DFT results

| Compound | Case | Method | Remark | Change in adsorption energy relative to the clean surface (positive = weaker binding) [eV] |
|---|---|---|---|---|
| H2 adsorbed on Ru(0001) precovered with 1.9 Me-amd per nm² | 1.59 nm² cell, Me-amd: N,N'-dimethylacetamidinate | r2SCAN+rVV10//rev-vdW-DF2 | the same calculation in rev-vdW-DF2 missed its lab check on clean surfaces; it may split as it lands; the clean surface's cell may differ in width | 0.04 |